- K6Si2O7 (P21/c), +1.6% uniaxial deformation along [010]: DFT (LDA) electron effective mass 0.46 electron masses